amorphous SiO<sub>2</sub> with 4.1×10¹⁴ OH/cm², reaction O-[C5H13O2Si]* + RuCp2 → O-Ru(C5H5)* + [C5H13O2Si]C5H5 (RuCp2 = bis(cyclopentadienyl)ruthenium) at a full inhibitor layer of trimethoxy(propyl)silane (bound by Si(nPr)(OMe)3 + H* → SiC5H13O2* + CH4O; 2.8 per nm²), less one molecule per cell,, 1.45 nm² cell
functional: ωB97M-V//r2SCAN+rVV10
remark: not checked against measurements; a higher saddle may lie on the way; from a constrained structure, not a true saddle; one patch of a glass that a learned potential made; the slab has a lower form
ΔE‡ relative to the separated reactants: 3.11 eV
E<sub>a</sub> from the adsorbed state: 3.91 eV

amorphous InGaZnO<sub>4</sub> with 6.9×10¹⁴ OH/cm², reaction O-H* + MoO2Cl2 → O-MoOCl2(OH)*, 1.16 nm² cell
functional: ωB97M-V//r2SCAN+rVV10
remark: r2SCAN+rVV10 missed its lab check on barriers; a lower path may exist; one patch of a glass that a learned potential made; the slab has a lower form
ΔE‡ relative to the separated reactants: -1.15 eV